Simulation summary

We ran LDA on Mo2CoPtAl8 in R3 and found that its density of states within about 0.4 eV of the Fermi level is 0.405 states/eV per atom. We ran PBEsol on monoclinic CaS2O5 in C2/c, monoclinic (cell parameters taken from CaSe2O5) and found that its hole mass (harmonic mean over directions) is 4.122 m_e. We ran r²SCAN on BeMn3Te4 in P-4m2 (+1.5% uniaxial strain along [110]) and found that its lattice constant a is 4.332 Å, its lattice constant c is 12.52 Å, its density is 4.840 g/cm³, its mean distance to the nearest neighbour is 2.647 Å, its shortest distance from Mn to its first shell of neighbours is 2.713 Å and its longest distance from Mn to its first shell of neighbours is 2.732 Å. When monoclinic KRbCd2Sb2Cl12 in C2, monoclinic is calculated with PBEsol (remark: doubtful), the mean electron mass is 1.05 electron masses. We ran PET-OMAD-S (machine-learned potential) on Ga5Al2N7 in Imm2 (Imm2 order with 29% unlike pairs) and found that its lowest optical phonon at the zone centre (negative if imaginary) is 93.56 cm⁻¹. We ran HISS on monoclinic Mn2GeI6 in C2/m, monoclinic and found that its net moment is 1.11 μB per atom. We ran LDA on cubic Ca6HfS8 (calcium hafnium sulfide) in Fm-3m, cubic and found that its computed smallest direct gap is 2.110 eV. We ran HISS on MoNi7 in P-6m2 and found that its density of states within about 0.2 eV of the Fermi level is 0.511 states/eV per atom, its shear modulus (Hill average) is 81.82 GPa, its Young's modulus (Hill average) is 220.7 GPa, its elastic constant C11 is 377.7 GPa, its elastic constant C12 is 196.4 GPa and its elastic constant C13 is 156.6 GPa.